Simulation summary

HSE06 run on α-quartz SiO2 in P3_221, #154, B_{i}, charge +2, spin 1/2, about C1 symmetry, nucleus: Si with 4 O at 1.58 to 1.77 Å, 2.86 Å from the atom with the most spin (remark: this charge is never the stable one; the isotropic part lacks core polarization) finished: ²⁹Si isotropic hyperfine coupling constant = -44.5 MHz, ²⁹Si anisotropic hyperfine parameter b (with A∥ = a + 2b) = -2.63 MHz
PBE0-D3(BJ)//ωB97X-D3(BJ) run on cleavage of the C2F5–Cl bond in gas-phase C2F5Cl, parent molecule: chloropentafluoroethane (remark: not checked against measurements) finished: 0 K bond dissociation energy = 3.51 eV
PBEsol on HSE06 geometries run on 4H-SiC, F_{C}–V_{Si} complex, 4H polytype, charge +2, spin 3/2, on the hexagonal site of Si and the quasi-cubic site of C, about Cs symmetry, nucleus: C with 4 Si at 1.87 to 1.90 Å, 2.91 Å from the atom with the most spin, mean of 2 alike (remark: a state with opposed spins is lower; not HSE06's ground state) finished: carbon-13 contact hyperfine coupling = 5.65 MHz, dipolar ¹³C hyperfine coupling constant T (A∥ = a_iso + 2T) = 1.86 MHz, Voronoi spin population of the atom = 0.053 electrons
HSE06 (partly with r²SCAN force constants) + T-matrix and Boltzmann transport run on AlN, C_{Al}, q = +1, defect density 1×10²⁰ cm⁻³, without phonon-carrier scattering (remark: the same calculation in r2SCAN missed its lab check on dopants that give free carriers; the defect's scattering is probably a little low) finished: lattice thermal conductivity perpendicular to the c axis at 300 K = 247 W/m-K, lattice thermal conductivity along the c axis at 300 K = 225 W/m-K
r²SCAN+rVV10 run on 12.5 cat% Ge-doped t-ZrO2 (P42/nmc) with dopants filling, one after another, neighboring cation layers normal to the polar-phase a axis, supercell of Zr28Ge4O64, σ_ij = 0 for all components (remark: the tetragonal cell is distorted, and is tetragonal only on average) finished: Born effective charge Z* of Ge (average) = 4.11 e, Born effective charge Z* of Zr (average) = 5.40 e, Born effective charge Z* of O (average) = -2.62 e
r2SCAN run on Co at the (10-13)[1-210] symmetric tilt grain boundary in hcp Ru, 1.5 solute atoms per nm² (remark: this method missed its lab check) finished: energy change on moving the solute from its most stable bulk Ru site to the most stable segregation site (negative if bound) = -0.36 eV
scalar-relativistic CCSD(T) run on an isolated pair of neutral Ti and Xe atoms, lowest electronic state found, spin-unrestricted (remark: less sure, as one determinant describes the pair poorly; unlike r2SCAN's) finished: net unpaired electron count at an internuclear distance of 2 Å = 2
LAK on r²SCAN geometries run on a-In–Ga–Zn–O with cation ratio In:Ga:Zn = 2:2:1, O atom (bonded to 1 In and 2 Ga at 1.82 to 2.31 Å), pristine, quenched model 2 (remark: such values missed their lab check; a learned potential made the glass; the sign means little, as η is near 1) finished: ¹⁷O quadrupole coupling constant (C_Q) = -3.43 MHz
r²SCAN+rVV10//rev-vdW-DF2 run on reaction AlH(CH3)2* → Al(CH3)2* + H* on Al-terminated θ-CuAl2(001) precovered with 6.8 CH3 per nm², A = 1.46 nm² (remark: the same calculation in rev-vdW-DF2 missed its lab check on clean surfaces' barriers; the barrier may be too high, as the path starts above the reactants' lowest state; the surface itself rearranges; the layer rearranges into a higher form than its reference, and a lower one may exist) finished: transition-state energy referenced to the vapor-phase reactant = -0.51 eV, TS energy shift, covered minus clean surface, gas-referenced = 0.58 eV
HSE06 on r²SCAN+rVV10 geometries run on yttrium- and tantalum-codoped Hf0.5Zr0.5O2, space group Pbcn (No. 60), cation-site fractions 3.12% Y and 3.12% Ta, stress-free, Hf15Zr15YTaO64 SQS supercell, one configuration (remark: not checked against measurements) finished: computed bandgap energy (counting any defect levels) = 5.89 eV
LAK on r²SCAN geometries run on amorphous In-Ga-Zn oxide (In:Ga:Zn = 3:1:1), O atom (bonded to 1 In and 2 Ga at 1.84 to 2.19 Å), defect-free, quenched sample 2 (remark: such values missed their lab check; a learned potential made the glass) finished: ¹⁷O quadrupole coupling constant (C_Q) = 3.51 MHz
HSE06 on r²SCAN geometries run on amorphous In-Ga-Zn oxide (In:Ga:Zn = 1:1:4), O atom (bonded to 1 Ga and 3 Zn; 2.70 Å from the defect) at an O vacancy (charge 0; the missing O was bonded to 1 In, 1 Ga and 2 Zn; nearest metals Ga at 1.6 Å, Zn at 1.7 Å, In at 2.4 Å, Zn at 2.6 Å and Zn at 3.3 Å) (remark: such values missed their lab check; a learned potential made the glass) finished: ¹⁷O quadrupole coupling constant (C_Q) = -1.84 MHz
ωB97M-V//ωB97X-D3(BJ) run on reactant complex of the gas-phase protolysis WH2Cp2 + CH3OH → WH(CH3O)Cp2 + H2, calculated as a singlet (remark: not checked against measurements) finished: 298 K enthalpy referenced to the isolated reactants = -30.1 kJ mol⁻¹
r2SCAN run on polar orthorhombic (Pca21) Hf0.5Zr0.5O2 with La on 12.5% of the cation sites, Si on 6.25% of the cation sites and compensating vacancies on 3.12% of the O sites, stress-free, one quasi-random Hf13Zr13La4Si2O62 cell, single domain, axis 1 the long one and 3 along the polarization as counted from fluorite (remark: not checked against measurements; the polar phase is strongly distorted; functionals disagree widely) finished: piezoelectric tensor component e33 = 0.39 C/m²
rev-vdW-DF2 run on AlH(N(CH3)2)2 adsorbed on Al-terminated γ-TiAl(110) finished: shortest aluminum-aluminum bond from adsorbate to surface = 2.58 Å, shortest adsorbate-to-substrate Al–Ti bond distance = 2.70 Å, shortest adsorbate-to-substrate N–Al bond distance = 2.08 Å, shortest adsorbate-to-substrate H–Al bond distance = 1.77 Å, length of the longest Al-N bond within the adsorbed species = 1.97 Å, d_C–N of the adsorbed species = 1.48 Å
HSE06-D3(BJ)//r²SCAN+rVV10 run on Si(111) covered by 1 ML H (one per top Si atom), etch step (*Si)3SiBr + Br(g) → (*Si)2SiBr2 + *Si• (Br• breaking the Si-Si back bond), cell area 1.15 nm² (remark: not checked against measurements; without the halogen atom's spin-orbit coupling) finished: ΔE_ads before reaction (negative if bound) = -0.42 eV
RPBE//rev-vdW-DF2 run on reaction Rh(hfac)(CO)2* + H* → Rh(CO)2* + Hhfac* on Rh(111), Hhfac: hexafluoroacetylacetone (enol), hfac: hexafluoroacetylacetonate (remark: this method puts whole depositions too far uphill) finished: reaction energy with each species adsorbed separately = 0.12 eV
transition-state theory on r²SCAN+rVV10 run on a-Al2O3 slab with 7.2 surface OH per nm², MoO2Cl2 adsorbed on a full inhibitor layer of hexamethyldisilazane (bound by SiMe3(NHSiMe3) + H* → SiC3H9* + SiC3H11N; 2.7 per nm²), supercell area of 1.11 nm² (remark: not checked against measurements; one patch of a glass that a learned potential made; the slab has a lower form; with estimated vibrations) finished: log10 of the rate constant for non-dissociative desorption in s⁻¹ at 250 °C = 12.8
r²SCAN ΔSCF on HSE06 geometries run on model 4 of SiO2 on polar 4H-SiC surfaces, C atom (bonded to 1 C at 1.57 Å and 3 Si at 1.92 to 1.95 Å; 1.6 Å from the defect's centre; 1.3 Å into the 4H-SiC from the interface at the Si face (0001) of 4H-SiC) at a C dangling bond (backed by three C, a C on a Si site of the top layer) (charge 0; spin moment 1 μB; 1.1 Å into the 4H-SiC from the interface at the Si face (0001) of 4H-SiC) in a stack (remark: atoms' shifts narrowly missed their lab check; one small model of the interface; the mean of any spin-split line) finished: change in the same atom's C 1s binding energy on introducing the defect = 0.14 eV
ωB97M-V//ωB97X-D3(BJ) run on gaseous SiH(OEt), name: ethoxohydridosilicon finished: spin multiplicity of the ground state = 1
rev-vdW-DF2 run on RuO4 adsorbed on TiN(111) whose next N layer is made up entirely of O, with one H per three O, attached to O, not dissociated, surface concentration 1.08E14 cm-2 (remark: partly dissociated, with a bond stretched by over 18%; an idealized termination; a bond of the surface opens) finished: shortest O(adsorbate)-Ti(surface) bond length = 1.78 Å
r²SCAN with semicore states run on a-In–Ga–Zn–O with cation ratio In:Ga:Zn = 5:1:3, O atom (bonded to 1 In, 1 Ga and 2 Zn at 1.85 to 2.47 Å), pristine, quenched model 2 (remark: such values missed their lab check; a learned potential made the glass) finished: ¹⁷O quadrupole coupling constant (C_Q) = -4.45 MHz
RPBE//rev-vdW-DF2 run on the reaction Hf(NH3)Cl4* → Hf(HCl)(NH2)Cl3* on Hf/N-terminated HfN(100) (remark: this method puts whole depositions too far uphill; the program warned about an electronic state) finished: reaction energy with each species adsorbed separately = 1.54 eV
LDA run on Si-doped wurtzite AlN with Si on 6.25% of cation sites and charge-compensating vacancies on 2.08% of cation sites, (0001) layer biaxially strained by -1%, one Al44Si3N48 quasirandom cell, no configurational averaging (remark: not checked against measurements) finished: lattice parameter a = 3.049 Å, c-axis lattice constant = 4.966 Å
ωB97X-D3(BJ) run on gaseous BCl2I⁻, doublet, anion of: dichloroiodoborane finished: zero-point vibrational energy (ZPVE) = 0.149 eV
ωB97X-D3(BJ) run on the gas-phase protolysis Mo(N(CH3)2)4 + HCl → Mo(N(CH3)2)3Cl + HN(CH3)2 finished: activation entropy at 298 K and 1 bar relative to the separated reactants on the singlet surface = -102.2 J/(mol K), zero-point energy of the singlet transition state relative to the separated reactants = 1.4 kJ mol⁻¹
scalar-relativistic CCSD(T) run on isolated neutral K–Cr atom pair, collision: head-on, energy: CM frame, electronic state: lowest found (remark: not checked against measurements; less sure, as one determinant describes the pair poorly) finished: distance of closest approach at 1 eV = 2.134 Å, distance of closest approach at 3 eV = 1.863 Å
r2SCAN run on Si-doped wurtzite AlN with Si on 6.25% of cation sites and charge-compensating vacancies on 2.08% of cation sites, stress-free, Al44Si3N48 SQS supercell, one configuration (remark: the same calculation in r2SCAN+rVV10 missed its lab check) finished: ε_xx^∞ (x ⊥ c) = 4.19, ε∞ (E ∥ c) = 4.37
PBE0-D3(BJ)/SMD//B3LYP-D4 run on aqueous-phase oxidation of Ge(SiH3)(OH)2-SiH3 (a model cluster for SiGe) with H2O2 at the Ge-Si bond, with 2 extra water molecules treated explicitly, 1 mol L⁻¹ etchant, oxidation via a multistep mechanism (remark: this method missed its lab check; ωB97M-V's barriers for Ge and SiGe are far above those from measured etch rates) finished: ΔG‡(25 °C, largest rise from reactants or any earlier minimum) = 79.7 kJ mol⁻¹, decadic logarithm of the Eyring–Polanyi rate per bond in s⁻¹ at 25 °C with etchant at 1 mol dm⁻³ = -1.2
r²SCAN+rVV10//rev-vdW-DF2 run on conversion of Al(N(CH3)2)3* and RhCl3* into Al(N(CH3)2)3Cl* and RhCl2* on aluminum/rhodium-terminated RhAl(110) (remark: this method puts whole depositions too far uphill) finished: reaction energy with each species adsorbed separately = -0.79 eV
r²SCAN + T-matrix and Boltzmann transport run on diamond-cubic Ge in Fd-3m, Mg on Ge's site, charge -2, no free-carrier scattering (remark: this method missed its lab check on dopants that give free carriers) finished: critical defect concentration for a 10% drop in κ_L at 300 K = 8.8e+18 cm⁻³, critical defect concentration for a 50% drop in κ_L at 300 K = 1.7e+20 cm⁻³
a collision-limit estimate on CCSD(T)//PBE0-D3(BJ) run on gas-phase reaction Hf(NMe2)3 → Hf(NMe2)2 + NMe2 (remark: not checked against measurements) finished: log₁₀ of the upper-bound high-pressure-limit rate coefficient in s⁻¹ at 200 °C = -19.8, log₁₀ of the upper-bound high-pressure-limit rate coefficient in s⁻¹ at 300 °C = -13.1, log₁₀ of the upper-bound high-pressure-limit rate coefficient in s⁻¹ at 400 °C = -8.3